Calculated properties

When an O atom (of a hydroxyl; neighbours Ga at 1.87 Å (which has 5 O), In at 2.18 Å (6 O); H at 0.984 Å; 0.98 Å from the defect) at interstitial H (charge +1; as a hydroxyl; nearest metals Ga at 2.5 Å, Ga at 2.6 Å, In at 2.7 Å, Ga at 2.7 Å and In at 2.9 Å) in amorphous indium gallium oxide with an atomic In:Ga ratio of 1:2 is calculated with r2SCAN with a full core hole (remark: such values missed their lab check; a learned potential made the glass; includes a lasting rearrangement of the glass), the chemical shift of the O K absorption edge onset vs. the same atom with the defect absent is 1.17 eV and the O K-edge absorption centroid shift relative to the same atom without the defect is 1.25 eV.
We ran HSE06 ΔSCF on r2SCAN+rVV10 geometries on an N atom (bonded to 2 C and Hf; accepting an H bond from O; one of 3 alike) of intact adsorbed Hf(NMe2)4 on hydroxyl-covered MgO(111) bearing 13.1 bridge-bonded OH per nm² (surface concentration Γ = 1.09 nm⁻²) (remark: not checked against measurements) and found that its N 1s binding energy shift relative to N bonded to 2 C and one Hf in gas-phase TDMAH is -1.86 eV.
We ran r2SCAN on F incorporated on the O sublattice next to an O vacancy in zircon-type ZrSiO4 (charge -1, atom: Zr with 6 O at 2.12 to 2.30 Å and 1 F at 2.28 Å, 2.3 Å from the defect) and found that its ground-state partial charge on zirconium from Bader analysis is 2.52 e and its Bader charge difference Δq of Zr (defective minus pristine crystal) is -0.23 e.
We ran LAK on r2SCAN geometries on an O atom (bonded to 1 In and 3 Zn; 3.15 Å from the defect) at interstitial H (charge +1; as a hydroxyl; nearest metals Zn at 2.3 Å, Zn at 2.4 Å, In at 2.7 Å, Zn at 2.9 Å and Zn at 3.2 Å) in amorphous In-Zn oxide (In:Zn = 1:3) (remark: such values missed their lab check; a learned potential made the glass; includes a lasting rearrangement of the glass) and found that its oxygen-17 quadrupolar coupling C_Q is 1.98 MHz.
We ran r2SCAN+rVV10 on the band of the symmetric N-H stretch of weakly hydrogen-bonded NH2 bonded to Ga (4 modes per cell) at the reacting site before the step N-H* + HfCl4 → N-HfCl3* + HCl on GaN(10-10), with one NH2 on each top Ga and one H on each top N (1.0 nm² cell) and found that its average length of the stretching bonds is 1.020 angstrom, its Cartesian harmonic force constant k coupling the two atoms along their bond is 39.2 eV/Å² and its H-bond length d(H···N) is 2.25 angstrom.
We ran HSE06 on Zr incorporated on the Si sublattice next to an O self-interstitial in alpha-quartz SiO2 (charge -1, spin 1/2, about C1 symmetry, nucleus: O with 2 Si at 1.59 to 1.62 Å, 2.57 Å from the atom with the most spin) and found that its oxygen-17 hyperfine interaction tensor eigenvalue closest to zero is -11.2 MHz, its intermediate-magnitude principal value of the ¹⁷O hyperfine tensor is -11.3 MHz, its ¹⁷O principal hyperfine coupling constant (largest in magnitude) is -20.4 MHz and its core contribution to the ¹⁷O Fermi contact term is 2.02 MHz.
When C incorporated on the O sublattice next to La incorporated on the Hf sublattice in m-HfO2 (O site, CN = 4 (Hf), d_avg = 2.20 Å, M = 1 μB (q = 0), 0 μB (q = -1)) is calculated with r2SCAN (remark: such barriers missed their lab check, and real ones can be far lower), the classical electron capture barrier at charge 0 from the configuration coordinate diagram is 0.30 eV and the activation barrier for capture of an electron at charge 0, Marcus model is 0.24 eV.
We ran r2SCAN with half a core hole on an O atom (neighbours Ga at 1.90 Å (which has 4 O), Ga at 1.91 Å (5 O), In at 2.18 Å (5 O)) in amorphous mixed oxide of indium, gallium and zinc in the atomic proportions 1:4:1 (pristine, quenched model 5, 1 eV broadening, energies calibrated against the measured ZnO peak) (remark: such values missed their lab check; a learned potential made the glass) and found that its oxygen K-edge XAS onset (0.25 Mb cross-section threshold) is 532.05 eV, its intensity-weighted mean energy of the O K-edge absorption (528–548 eV) is 538.83 eV, its O K-edge NEXAFS peak position (1st of 2) is 534.8 eV and its O K-edge absorption peak energy (2nd of 2 peaks) is 540.5 eV.
When a surface In atom (bonded to 5 O; 1.5 Å below the adsorbate-free surface's top heavy atom) beside reacted Hf(NEtMe)4 (turned into C12H33HfN4 (with H from the slab, on O)) on hydroxylated bixbyite In2O3(111) surface with 3.4 bridging OH groups per nm² (surface concentration Γ = 0.56 nm⁻²) is calculated with r2SCAN+rVV10 (remark: other products may be lower), the min. In-O bond distance is 2.11 angstrom and the distance from In to its farthest bonded O neighbor is 2.24 angstrom.
We ran PBEsol ΔSCF on r2SCAN+rVV10 geometries on a surface O atom (bonded to Zr, and to Ta of the adsorbate; 0.3 Å above the adsorbate-free surface's top heavy atom) beside the adsorbed product of the step O-H* + TaCl5 → O-TaCl4* + HCl on hydroxylated monoclinic ZrO2(-111), with 4.5 bridging OH per nm² (coverage 0.75 per nm²) (remark: its lab check passed, but had no case like this; the product may have lower forms) and found that its O 1s binding energy (referenced to the vacuum level of the adsorbate-free surface, calibrated to one measured line) is 535.28 eV and its O 1s binding energy shift relative to the substrate peak is 0.45 eV.
When an O atom (of a hydroxyl; neighbours Zn at 2.02 Å (which has 4 O), Zn at 2.09 Å (4 O), In at 2.33 Å (6 O); H at 0.967 Å; 0.97 Å from the defect) at interstitial H (charge +1; as a hydroxyl; nearest metals Zn at 2.4 Å, Zn at 2.5 Å, Zn at 2.5 Å, In at 2.8 Å and Zn at 2.9 Å) in amorphous indium zinc oxide with an atomic In:Zn ratio of 2:1 is calculated with LAK on r2SCAN geometries (remark: such values missed their lab check; a learned potential made the glass), the oxygen-17 quadrupolar coupling C_Q is -7.60 MHz and the EFG asymmetry parameter η is 0.15.
We ran HSE06-D3(BJ)//r2SCAN+rVV10 on the reaction Hf* + 4 F* + 4 H2(g) → Hf vacancy + HfH4(g) + 4 HF(g) at a top Hf atom (originally bonded to 6 F; already out on the surface, 6.3 Å from its lattice site) on F-covered monoclinic HfO2(-111), 18.3 F atoms/nm² (on a reconstructed surface, cell area 1.31 nm²) (remark: r2SCAN+rVV10 missed its lab check on which materials etch; the last uptake includes an O atom's return to its site; the surface has many rebuilt forms, and lower ones may exist; the surface is metastable, as it has a lower form) and found that its overall reaction energy per atom removed is 11.27 eV.
We ran PBE0-D3(BJ) on r2SCAN+rVV10 geometries on the reaction Si-O + CH3OH → Si-OCH3 + H-O of one molecule with one Si-O bond in amorphous Si2N2O (at one 1.64 Å bond picked as typical, with the attacked Si bonded to 1 O and 3 N, and the leaving O to 2 Si at an angle of 114° to the bond) (remark: a learned potential made the glass) and found that its computed band gap at Γ of the host cell before the molecule is added is 4.96 eV and its computed Γ-point electronic gap of the cell in the initial state (molecule in place, not yet reacted) is 5.05 eV.
We ran B2GP-PLYP-D3(BJ)//ωB97X-D3(BJ) on the gas-phase ion-pair formation e⁻ + InCl2(hfac) → InCl(hfac)⁺ + Cl⁻ + e⁻ (hfac: hexafluoroacetylacetonato) (remark: not checked against measurements) and found that its thermochemical threshold at 0 K is 8.03 eV.
We ran DD-RSH-CAM on Ag incorporated on the Al sublattice in Al7BN8 (space group Cm) (ordered alloy, Wyckoff position 4b, coordinated by 4 N at an average distance of 1.90 Å) (remark: a charge may not be stable; the carriers may be the host's own) and found that its minimum stable charge q_min is -4 e.
We ran r2SCAN+rVV10 on rescaled r2SCAN geometries on vacancy-trapped iodine in Pt (space group Fm-3m) (exposed to I2 gas at 1 bar, equilibrium vacancy population, compound formation suppressed) (remark: not checked against measurements; run without spin, though r2SCAN would give the crystal moments) and found that its base-10 logarithm of the solid solubility of iodine at 100 °C in atoms per matrix atom is -36.0, its base-10 logarithm of the solid solubility of iodine at 400 °C in atoms per matrix atom is -21.6 and its base-10 logarithm of the solid solubility of iodine at 800 °C in atoms per matrix atom is -14.9.